{"compound": "face-centered cubic hafnium", "method": "DFT-PBEsol", "a [angstrom]": 4.413, "density ρ [g/cm^3]": 13.80, "mean NN distance [angstrom]": 3.120, "observed": "Hf (hcp, P63/mmc): density = 13.09 g/cm³ (293 K)"}